Calculated properties

| compound | space group | case | theory | remark | workfunction [eV] |
|---|---|---|---|---|---|
| AuBiTe | P213 | (001) surface, 13.8 Å film | HSE12s | - | 4.38 |
| GaRh5Y6 | Immm | (001) surface plane, 7.2 Å thick film | N12 | - | 3.23 |
| Ta9Nb2 | C2/m | (110) surface, 8.9 Å film | r2SCAN+SOC | - | 4.13 |
| HfRuPdGa | I-4m2 | (100) surface, 8.4 Å film | HSEsol | - | 4.16 |
| L1₂-ordered AgPd3 | - | (111) surface plane, 6.8 Å thick film | vdW-DF-cx | - | 5.19 |
| Mg3MoN3 | Cmcm | (001) surface, 11.1 Å film | v2-sregTM | - | 3.43 |
| AlMn3V2 | P4/mmm | (101) surface plane, 8.2 Å thick film | PBEsol | doubtful | 3.86 |
| Fe3Pt2Pd | P2/m | (001) surface, 13.0 Å film | mTASK | - | 4.28 |
| Cu5Rh2 | C2/c | (001) surface plane, 10.0 Å thick film | HSE06 | - | 4.31 |
| Cu5Ta | P4/mmm | (110) surface plane, 7.7 Å thick film | optPBE-vdW | - | 4.69 |
| Nb2Rh | I4/mcm | (101) surface plane, 6.0 Å thick film | HISS | - | 4.29 |
| At2CLu2 | P-3m1 | 2D sheet, N = 3 layers | rev-vdW-DF2 | - | 4.21 |
| CaSSeY | R3m | (11-20) surface plane, 4.0 Å thick film | r2SCAN+rVV10 | - | 2.54 |
| PtU | R-3m | (11-20) surface plane, 8.5 Å thick film | PBEsol+SOC | doubtful | 3.73 |
| Mg3ZnGa4 | Immm | (100) surface, 4.5 Å film | HSE06 | - | 3.42 |
| HfNiRhSn | F-43m | (110) surface plane, 4.5 Å thick film | PBEsol | - | 4.16 |
| PPdTi | - | (001)-oriented film, roughly 11 angstroms thick, using the ordered phase's crystallographic axes, outermost titanium atoms replaced by vanadium | SOGGA | - | 4.27 |
| CuGa2Sc2 | P4/mbm | (100) surface plane, 6.4 Å thick film | HSE12s | - | 3.40 |
| VPd | P4/nmm | (001) surface, 5.9 Å film | optB86b-vdW | - | 5.08 |
| Rh3Y2Zr | P-3m1 | (10-10) surface plane, 8.2 Å thick film | r²SCAN | - | 2.92 |
| C2NTe3Y6 | - | (010)-oriented film, ~11 Å thick ({11-20} of the parent hexagonal lattice), outermost Te replaced by S | HSE06 | - | 2.91 |
| InSbSe3 | - | Pb on the In site (PbIn) in a sheet, doped with 25% lead | mTASK | doubtful | 5.33 |
| InPd3 | Pm-3m | (311) surface plane, 6.0 Å thick film | r2SCAN+SOC | - | 4.50 |
| Mn2NbV | - | (110)-oriented film, thickness ~10 Å, Co replacing the outermost Mn atoms | r²SCAN | - | 4.26 |
| Ga3MgNi4 | R-3m | (10-10) surface plane, 5.9 Å thick film | r²SCAN | - | 4.17 |
| L21 GaNi2Ta | - | (110) surface plane, 10.4 Å thick film | r²SCAN | - | 4.55 |
| Ru2Al3 | I4/mmm | (101) surface, 9.0 Å film | PBEsol | - | 4.04 |
| S2Te2Y3 | C2/m | (001) surface plane, 14.4 Å thick film | PBEsol | - | 4.29 |
| BaPtZn3 | I4mm | (100) surface, 6.6 Å film | HSEsol+SOC | - | 3.31 |
| CoRh2Te4 | - | (001)-oriented film, slab thickness of about 12 Å, surface indexed in the ordered cell | PBEsol | - | 4.65 |
| NbCu2 | I4/mmm | (100) surface, 5.4 Å film | vdW-DF3-opt2 | - | 4.58 |
| Ag2SrZn2 | P4/nmm | (100) surface plane, 6.7 Å thick film | PBEsol | - | 3.52 |